We ran LAK on r2SCAN geometries on an O atom (bonded to 2 In and 1 Zn; 3.05 Å from the defect) at an O vacancy (charge 0; the missing O was bonded to 2 In and 1 Ga; nearest metals Ga at 1.5 Å, In at 1.8 Å, In at 2.4 Å, Zn at 3.2 Å and Zn at 3.2 Å) in amorphous phase of InGaZnO4 (3 K/ps quench) (remark: such values missed their lab check; a learned potential made the glass) and found that its NQCC C_Q for ¹⁷O is 5.28 MHz.
We ran HSE06 on r2SCAN geometries on an O atom (bonded to 3 Ga; 3.30 Å from the defect) at an O vacancy (charge 0; the missing O was bonded to 3 Ga; nearest metals Ga at 1.2 Å, Ga at 1.9 Å, Ga at 2.5 Å, Ga at 3.3 Å and Ga at 3.4 Å) in non-crystalline Ga2O3 (remark: such values missed their lab check; a learned potential made the glass; includes a lasting rearrangement of the glass) and found that its NQCC C_Q for ¹⁷O is 5.63 MHz.
We ran r²SCAN on an O atom (bonded to 1 In and 2 Ga at 1.84 to 2.12 Å) in amorphous mixed oxide of indium, gallium and zinc in the atomic proportions 1:3:2 (melt-quench model no. 2, without defects) (remark: such values missed their lab check; a learned potential made the glass) and found that its NQCC C_Q for ¹⁷O is 5.65 MHz and its ηQ is 0.16.
We ran HSE06 on r2SCAN geometries on an O atom (bonded to 1 In and 2 Ga; 3.37 Å from the defect) at an O vacancy holding two H (charge 0; as two H on metals; the missing O was bonded to 1 In and 2 Ga; nearest metals Ga at 1.9 Å, In at 2.4 Å, In at 3.1 Å, Ga at 3.3 Å and Ga at 3.4 Å) in amorphous In-Ga oxide (In:Ga = 1:2) (remark: such values missed their lab check; a learned potential made the glass; includes a lasting rearrangement of the glass) and found that its NQCC C_Q for ¹⁷O is -4.39 MHz.
We ran r²SCAN on an O atom (bonded to 1 In, 1 Ga and 1 Zn at 1.85 to 2.16 Å) in amorphous In-Ga-Zn oxide (In:Ga:Zn = 2:1:1) (defect-free, quenched sample 2) (remark: such values missed their lab check; a learned potential made the glass) and found that its NQCC C_Q for ¹⁷O is 4.99 MHz and its ηQ is 0.73.
We ran r²SCAN on an O atom (bonded to 2 In, 1 Ga and 1 Zn; 3.45 Å from the defect) at interstitial H (charge -1; as H on metal; nearest metals Zn at 1.6 Å, Zn at 1.7 Å, Ga at 3.1 Å, In at 3.3 Å and In at 3.3 Å) in amorphous mixed oxide of indium, gallium and zinc in the atomic proportions 3:1:2 (remark: such values missed their lab check; a learned potential made the glass; usually not the lowest form at this charge) and found that its NQCC C_Q for ¹⁷O is 2.03 MHz and its ηQ is 0.39.
We ran LAK on r2SCAN geometries on an O atom (bonded to 4 Ga; to 3 Ga without the defect; 4.00 Å from the defect) at an O vacancy holding one H (charge -1; as H on metal; the missing O was bonded to 3 Ga; nearest metals Ga at 1.6 Å, In at 1.8 Å, Ga at 2.1 Å, Ga at 3.1 Å and Ga at 3.4 Å) in amorphous indium gallium oxide with an atomic In:Ga ratio of 1:5 (remark: such values missed their lab check; a learned potential made the glass; metals trap two of the electrons, and in HSE06 such forms are almost never as stable as charge +1; the sign means little, as η is near 1) and found that its NQCC C_Q for ¹⁷O is -1.46 MHz.
When an O atom (bonded to 1 In, 1 Ga and 2 Zn at 1.93 to 2.13 Å) in amorphous mixed oxide of indium, gallium and zinc in the atomic proportions 2:1:2 (melt-quench model no. 2, without defects) is calculated with r2SCAN with semicore states (remark: such values missed their lab check; a learned potential made the glass), the NQCC C_Q for ¹⁷O is 0.93 MHz.
When an O atom (bonded to 2 Ga and 1 Zn; 2.73 Å from the defect) at an O vacancy holding one H (charge +1; as H on metal; the missing O was bonded to 2 Ga and 2 Zn; nearest metals Ga at 1.8 Å, Ga at 2.3 Å, Zn at 2.3 Å, Zn at 2.5 Å and Zn at 3.2 Å) in amorphous mixed oxide of indium, gallium and zinc in the atomic proportions 1:3:6 is calculated with HSE06 on r2SCAN geometries (remark: such values missed their lab check; a learned potential made the glass), the NQCC C_Q for ¹⁷O is 4.84 MHz.
We ran r²SCAN on an O atom (bonded to 1 In and 2 Ga at 1.83 to 2.09 Å) in amorphous mixed oxide of indium, gallium and zinc in the atomic proportions 2:3:1 (melt-quench model no. 1, without defects) (remark: such values missed their lab check; a learned potential made the glass) and found that its NQCC C_Q for ¹⁷O is 4.51 MHz and its ηQ is 0.69.
When an O atom (bonded to 1 In, 1 Ga and 1 Zn; 3.79 Å from the defect) at interstitial H (charge -1; as H on metal; nearest metals Ga at 1.7 Å, Zn at 2.0 Å, Zn at 2.4 Å, Zn at 2.8 Å and Zn at 3.2 Å) in amorphous mixed oxide of indium, gallium and zinc in the atomic proportions 2:1:3 is calculated with r²SCAN (remark: such values missed their lab check; a learned potential made the glass; usually not the lowest form at this charge; the sign means little, as η is near 1), the NQCC C_Q for ¹⁷O is -3.55 MHz and the ηQ is 0.97.
When an O atom (bonded to 2 In and 2 Zn; 3.09 Å from the defect) at interstitial H (charge -1; as a hydroxyl; nearest metals Zn at 2.3 Å, In at 2.6 Å, Ga at 2.7 Å, In at 2.8 Å and Ga at 2.8 Å) in amorphous In-Ga-Zn oxide (In:Ga:Zn = 1:1:4) is calculated with r²SCAN (remark: such values missed their lab check; a learned potential made the glass; it may ionize in a larger cell; metals trap two of the electrons, and in HSE06 such forms are almost never as stable as charge +1), the NQCC C_Q for ¹⁷O is 2.19 MHz and the ηQ is 0.24.
We ran LAK on r2SCAN geometries on an O atom (bonded to 3 In and 1 Zn; 3.41 Å from the defect) at an O vacancy holding one H (charge -1; as H on metal; the missing O was bonded to 2 In and 1 Zn; nearest metals In at 1.6 Å, In at 1.8 Å, Zn at 2.3 Å, In at 3.2 Å and In at 3.3 Å) in amorphous indium zinc oxide with an atomic In:Zn ratio of 1:1 (remark: such values missed their lab check; a learned potential made the glass; the structure isn't a minimum in HSE06; it may ionize in a larger cell; metals trap two of the electrons, and in HSE06 such forms are almost never as stable as charge +1; the sign means little, as η is near 1) and found that its NQCC C_Q for ¹⁷O is -1.07 MHz.
When an O atom (bonded to 2 In and 1 Ga; 3.73 Å from the defect) at an O vacancy (charge 0; the missing O was bonded to 1 In and 2 Ga; nearest metals Ga at 2.0 Å, In at 2.0 Å, Ga at 2.7 Å, Ga at 3.2 Å and In at 3.5 Å) in amorphous indium gallium oxide with an atomic In:Ga ratio of 3:1 is calculated with LAK on r2SCAN geometries (remark: such values missed their lab check; a learned potential made the glass), the NQCC C_Q for ¹⁷O is 4.22 MHz.
We ran LAK on r2SCAN geometries on an O atom (bonded to 2 In and 2 Zn at 1.91 to 2.17 Å) in amorphous In-Ga-Zn oxide (In:Ga:Zn = 5:1:3) (defect-free, quenched sample 4) (remark: such values missed their lab check; a learned potential made the glass) and found that its NQCC C_Q for ¹⁷O is 1.91 MHz.
We ran HSE06 on r2SCAN geometries on an O atom (bonded to 4 In at 2.18 to 2.27 Å) in amorphous mixed oxide of indium, gallium and zinc in the atomic proportions 2:2:1 (melt-quench model no. 8, without defects) (remark: such values missed their lab check; a learned potential made the glass) and found that its NQCC C_Q for ¹⁷O is -1.25 MHz.
When an O atom (bonded to 2 Ga and 2 Zn at 1.84 to 2.44 Å) in amorphous mixed oxide of indium, gallium and zinc in the atomic proportions 1:2:1 (melt-quench model no. 1, without defects) is calculated with r²SCAN (remark: such values missed their lab check; a learned potential made the glass), the NQCC C_Q for ¹⁷O is 3.95 MHz and the ηQ is 0.73.
We ran LAK on r2SCAN geometries on an O atom (bonded to 4 In; 2.99 Å from the defect) at interstitial H (charge +1; as a hydroxyl; nearest metals In at 2.5 Å, In at 2.6 Å, In at 2.7 Å, In at 2.9 Å and In at 3.0 Å) in amorphous indium zinc oxide with an atomic In:Zn ratio of 5:1 (remark: such values missed their lab check; a learned potential made the glass) and found that its NQCC C_Q for ¹⁷O is 2.18 MHz.
When an O atom (of a hydroxyl; neighbours Zn at 2.15 Å (which has 5 O), Zn at 2.20 Å (5 O), In at 2.25 Å (5 O), In at 2.61 Å (6 O); H at 0.998 Å; 1.0 Å from the defect) at interstitial H (charge -1; as a hydroxyl; nearest metals Zn at 2.3 Å, Zn at 2.3 Å, Zn at 2.5 Å, In at 2.6 Å and Ga at 2.7 Å) in amorphous mixed oxide of indium, gallium and zinc in the atomic proportions 5:1:6 is calculated with HSE06 on r2SCAN geometries (remark: such values missed their lab check; a learned potential made the glass; it may ionize in a larger cell; metals trap two of the electrons, and in HSE06 such forms are almost never as stable as charge +1; includes a lasting rearrangement of the glass), the NQCC C_Q for ¹⁷O is -4.06 MHz and the ηQ is 0.66.
We ran LAK on r2SCAN geometries on an O atom (bonded to 3 In and 1 Zn; 3.80 Å from the defect) at an O vacancy holding one H (charge +1; as H on metal; the missing O was bonded to 3 In and 1 Zn; nearest metals Zn at 1.9 Å, In at 2.1 Å, In at 2.2 Å, In at 2.4 Å and In at 3.6 Å) in amorphous mixed oxide of indium, gallium and zinc in the atomic proportions 4:1:1 (remark: such values missed their lab check; a learned potential made the glass) and found that its NQCC C_Q for ¹⁷O is -2.53 MHz.